Ga2GeO5 (P-1) by Boltzmann equation in the hybrid HSE06 => share of the lattice thermal conductivity that is tunnelling between modes at 300 K by the Boltzmann equation in HSE06 7.49 %, ratio of the lattice thermal conductivity in HSE06 at 300 K in the best direction to that in the worst 1.4, lattice thermal conductivity in HSE06 at 300 K in the worst direction 7.24 W/(m K), mean width of the phonons, as a share of their frequency, in HSE06 at 300 K 1.8 %, mean lattice thermal conductivity at 300 K by the Boltzmann equation in HSE06 8.65 W/(m K)
MgPt6Al (Fm-3m) by DFT-r2SCAN => density 17.03 g/cm³, energy above competing phases 3 meV/atom, cohesive energy 5.59 eV/atom, states at Fermi level 0.71 per eV per atom